DFT results

Task: estimate the r2SCAN result for KAg2As (No. 141).
Answer: D_calc 4.29 g/cm^3, E_hull (compound itself excluded from the hull) 165 meV/atom and cohesive energy (E_coh) 2.51 eV atom⁻¹

Q: What does r2SCAN give for Y2Rh3Si (No. 166)?
A: The D_calc is 8.28 g/cm^3, the E_hull (compound itself excluded from the hull) is 23 meV/atom, the cohesive energy (E_coh) is 5.87 eV atom⁻¹ and the N(EF) is 0.49 per eV per atom.

Task: estimate the r2SCAN result for Fe2O(AsO4) (No. 109).
Answer: D_calc 4.57 g/cm^3, E_hull (compound itself excluded from the hull) 54 meV/atom and cohesive energy (E_coh) 4.78 eV atom⁻¹

Task: estimate the r2SCAN result for ZrHgZn (No. 194).
Answer: D_calc 10.42 g/cm^3, E_hull (compound itself excluded from the hull) 19 meV/atom, cohesive energy (E_coh) 2.78 eV atom⁻¹ and N(EF) 0.69 per eV per atom

Task: estimate the r²SCAN+U result for K2Mn3V2O8(CO3) (P63/m).
Answer: D_calc 3.38 g/cm^3 and E_hull (compound itself excluded from the hull) -32 meV/atom

Q: What does r²SCAN+rVV10 give for NiIBr (No. 87)?
A: The D_calc is 5.30 g/cm^3 and the cohesive energy (E_coh) is 3.08 eV atom⁻¹.

Task: estimate the r²SCAN+U result for MnPt3O4 (No. 65).
Answer: D_calc 11.18 g/cm^3 and E_hull (compound itself excluded from the hull) 130 meV/atom

Task: estimate the r2SCAN result for K2Li3AsTe (No. 166).
Answer: D_calc 2.17 g/cm^3, E_hull (compound itself excluded from the hull) 410 meV/atom and cohesive energy (E_coh) 2.24 eV atom⁻¹

Q: What does PBE give for Li2MgHfO4 (I-4m2)?
A: The D_calc is 5.75 g/cm^3, the E_hull (compound itself excluded from the hull) is 13 meV/atom and the cohesive energy (E_coh) is 5.69 eV atom⁻¹.

Task: estimate the r2SCAN result for ScNb3B8 (P6/mmm).
Answer: D_calc 6.05 g/cm^3, E_hull (compound itself excluded from the hull) -61 meV/atom, cohesive energy (E_coh) 6.92 eV atom⁻¹ and N(EF) 0.23 per eV per atom

Q: What does r²SCAN+rVV10 give for PbCN2 (Pnma)?
A: The D_calc is 6.61 g/cm^3, the E_hull (compound itself excluded from the hull) is 53 meV/atom and the cohesive energy (E_coh) is 5.07 eV atom⁻¹.
Experiment gives PbCN2 (Pnma) a density of 6.6 g/cm³ (293 K).

Task: estimate the r2SCAN result for VMnP (No. 189).
Answer: D_calc 6.28 g/cm^3, E_hull (compound itself excluded from the hull) 10 meV/atom, cohesive energy (E_coh) 4.51 eV atom⁻¹ and N(EF) 0.51 per eV per atom

Q: What does LAK give for NaBeP (No. 129)?
A: The D_calc is 2.25 g/cm^3 and the E_hull (compound itself excluded from the hull) is 38 meV/atom.

Q: What does r²SCAN+rVV10 give for Ca3Bi2 (No. 164)?
A: The D_calc is 5.11 g/cm^3 and the cohesive energy (E_coh) is 3.38 eV atom⁻¹.

Q: What does r2SCAN give for K3Mg4Se4Br3 (No. 26)?
A: The D_calc is 3.04 g/cm^3, the E_hull (compound itself excluded from the hull) is 39 meV/atom and the cohesive energy (E_coh) is 3.33 eV atom⁻¹.

Task: estimate the PBE result for GaVWO7 (Pm).
Answer: D_calc 2.22 g/cm^3, E_hull (compound itself excluded from the hull) 69 meV/atom and cohesive energy (E_coh) 5.91 eV atom⁻¹

Task: estimate the r2SCAN result for Li3VS4 (No. 121).
Answer: D_calc 2.02 g/cm^3, E_hull (compound itself excluded from the hull) 17 meV/atom and cohesive energy (E_coh) 3.90 eV atom⁻¹

Q: What does r²SCAN+U give for NaFe2O4 (No. 82)?
A: The D_calc is 3.30 g/cm^3.

Task: estimate the PBE result for CoNiSi (No. 189).
Answer: D_calc 7.14 g/cm^3, E_hull (compound itself excluded from the hull) 87 meV/atom, cohesive energy (E_coh) 5.19 eV atom⁻¹ and N(EF) 0.97 per eV per atom

Q: What does r²SCAN+rVV10 give for Li4Ca3SnBi2 (No. 107)?
A: The D_calc is 4.64 g/cm^3 and the cohesive energy (E_coh) is 2.93 eV atom⁻¹.

Q: What does r2SCAN give for LiNi2OsO6 (No. 31)?
A: The D_calc is 6.82 g/cm^3, the cohesive energy (E_coh) is 4.89 eV atom⁻¹ and the N(EF) is 0.055 per eV per atom.

Q: What does r2SCAN give for KNaCoN (Pmmm)?
A: The D_calc is 2.32 g/cm^3, the E_hull (compound itself excluded from the hull) is 22 meV/atom and the cohesive energy (E_coh) is 2.93 eV atom⁻¹.

Task: estimate the r2SCAN result for Ta4Co3Sn4 (P-43m).
Answer: D_calc 11.30 g/cm^3, E_hull (compound itself excluded from the hull) 216 meV/atom, cohesive energy (E_coh) 5.37 eV atom⁻¹ and N(EF) 0.24 per eV per atom

Task: estimate the PBE result for RhPd8Pb (No. 83).
Answer: D_calc 12.10 g/cm^3, E_hull (compound itself excluded from the hull) 46 meV/atom, cohesive energy (E_coh) 3.90 eV atom⁻¹ and N(EF) 1.25 per eV per atom